DFT results

compound, symmetry, functional, result
monoclinic Ba2Mg3Ga2, C2/m, DFT-r2SCAN, ⟨q_Bader⟩(Ba) 1.05 e; ⟨q_Bader⟩(Mg) 0.91 e; ⟨q_Bader⟩(Ga) -2.42 e
monoclinic Ca2NiPtO6, P21/c, r2SCAN+U, ⟨q_Bader⟩(Ca) 1.61 e; ⟨q_Bader⟩(Ni) 1.40 e; ⟨q_Bader⟩(Pt) 1.87 e; ⟨q_Bader⟩(O) -1.08 e
Cs2AcNp2O7, P21, r2SCAN+U, ⟨q_Bader⟩(Cs) 0.84 e; ⟨q_Bader⟩(Ac) 2.29 e; ⟨q_Bader⟩(Np) 2.55 e; ⟨q_Bader⟩(O) -1.29 e
rhombohedral potassium hexafluoroarsenate (KAsF6), R-3m, DFT-r2SCAN, ⟨q_Bader⟩(K) 0.93 e; ⟨q_Bader⟩(As) 3.27 e; ⟨q_Bader⟩(F) -0.70 e